Simulation summary

a-InGaZnO<sub>4</sub> at a low density of 5.53 g/cm³, O atom (bonded to 2 In and 1 Zn; 3.95 Å from the defect) at an O vacancy holding one H (charge +1; as H on metal; the missing O was bonded to 2 In and 1 Zn; nearest metals In at 2.1 Å, In at 2.1 Å, Zn at 2.7 Å, Zn at 3.6 Å and Zn at 3.6 Å) | HSE06 on r2SCAN geometries (remark: such values missed their lab check; a learned potential made the glass) | ¹⁷O QCC (C_Q) 5.33 MHz